formula	space group	theory	computed smallest direct gap [eV]
BaCaHf2O6	Fm-3m	PBE0	6.052